First-principles data

Q: What does DFT-HSE06 give for BeCd3TeSe3 in R3m?
A: The electron effective mass is 0.14 electron masses.

Q: What does DFT-r2SCAN give for In6WO12 in R-3, no. 148 ((10-10) biaxial strain, ε = +0.8%)?
A: The electron effective mass is 0.26 electron masses.

Task: estimate the DFT-r2SCAN result for AuScSe2 in P3m1, no. 156 (with the lattice vectors of AgScSe2).
Answer: electron effective mass 0.20 electron masses

Q: What does DFT-PBEsol give for BaSrCl4 in P4/mmm (+2.4% biaxial strain in the (110) plane)?
A: The electron effective mass is 0.49 electron masses.